Computed values

crystal & symmetry & functional & density of states within about 0.4 eV of the Fermi level [states/eV per atom] \\
\hline
rhombohedral AlBa2Ir & R3m, #160 & BLYP & 0.835 \\